{"formula": "Ca₃Rh₆Ge₅", "sg": "Pmmn, #59", "xc": "r2SCAN", "cell volume per atom [Å^3/atom]": 17.9}